First-principles data

formula; space group; system; theory; result; experimental value
ScTiZr6Cu4; #107; -; HSE; formation energy from the elements -0.1 eV atom⁻¹; -
YInS2; #160; -; MACE-MPA-0 (machine-learned potential); K0 29 GPa; -
YTi2Ir2; #69; -; DFT-LDA; electronic density of states near the Fermi level (within about 0.4 eV) 0.858 states/eV per atom; -
YHf2NbO8; #82; -; HSE; computed Eg 5.0 eV; -
In2S3; C2/m; -; HSE; computed direct band gap 1.868 eV; In2S3 (β, I41/amd): smallest direct gap = 2.03 eV (300 K, optical)
Sc2ZrIn; #25; -; GGA-PBEsol; electron-phonon resistivity at 300 K 45 uOhm cm; -
BaPdGeSi2; #107; -; LAK; formation energy from the elements -0.4 eV atom⁻¹; -
AgGeSiP3; #1; -; SG4; average volume per atom 20 Å3/atom; -
Ni5Tl; Cmmm; -; r²SCAN; formation energy from the elements 0.2 eV atom⁻¹; -
Y6AlGaC2; #225; -; MACE-MPA-0 (machine-learned potential); average volume per atom 23 Å3/atom; -
Cd6Te5Se; #8; -; GGA-PBEsol; formation energy from the elements -0.4 eV atom⁻¹; -
CsNaPdO2; C2/m; -; GGA-PBEsol; computed Eg 1.1 eV; -
Zn2Cd3HgO6; P1; -; GGA-PBEsol; "transverse elastic wave velocity in the polycrystal 1.627 km s⁻¹; θD from elastic constants 224.7 K"; -
TeSe2; #5; -; r²SCAN+D3(BJ); lowest zone-centre optic mode frequency (negative when imaginary) 103.1 cm^-1; -
Ba4Cu; #221; -; r²SCAN+D3(BJ)-ATM; formation energy from the elements 0.1 eV atom⁻¹; -
NbCu; #123; -; r²SCAN+rVV10; average volume per atom 15 Å3/atom; -
Zr2InAs; #160; -; DFT-LDA; average volume per atom 21 Å3/atom; -
PbCdSn2Te4; #10; -2.4% uniaxial strain along [001]; GGA-PBEsol; average volume per atom 30 Å3/atom; -
Pt5SnP; #123; -; HSEsol; average volume per atom 15 Å3/atom; -
ZrTaAl; #74; -; r²SCAN; formation energy from the elements -0.3 eV atom⁻¹; -
Al6TeO12; #148; -; HSE; conduction-band effective mass 0.52 mₑ; -
ScTi5; P-62m; -; GGA-PBEsol; electronic density of states near the Fermi level (within about 0.4 eV) 1.181 states/eV per atom; -
CaZn3O4; #115; -; TASK; hole eff. mass (directional harmonic avg.) 2.003 mₑ; -
PtIrNi2Al4; Pmm2; -; MS-B86bl; formation energy from the elements -0.8 eV atom⁻¹; -